First-principles data

With BEEF-vdW on rev-vdW-DF2 geometries, we obtain for an ordered monolayer of the carboxylic acid C3H6O2 (R-COOH → RCOO* + H*, R = ethyl, H* on a surface anion) on bare (-111)-oriented monoclinic ZrO2 surface (4.51 molecules/nm², 2 per cell) (remark: not checked against measurements) an average reaction energy per adsorbate (uncoated surface and gas as reference, negative = favourable) of -1.56 eV.